{"formula": "InGaZnO₄ in the amorphous state", "case": "O atom (bonded to 1 Ga and 2 Zn; 3.92 Å from the defect) at an O vacancy (charge +2; the missing O was bonded to 1 In, 1 Ga and 2 Zn; nearest metals Zn at 1.9 Å, Ga at 2.1 Å, Zn at 2.5 Å, In at 3.0 Å and Ga at 3.1 Å)", "xc": "DFT (r2SCAN)", "remark": "not checked against measurements; a learned potential made the glass; without the cell's charged background, about 0.2 eV higher per unit of positive charge; with the core hole its sign may differ", "O 1s XPS binding energy shift (initial-state approximation) referenced to the mean of all O sites in the defect-free film [eV]": 0.29, "defect-induced initial-state shift in the O 1s binding energy of the same atom [eV]": -0.14}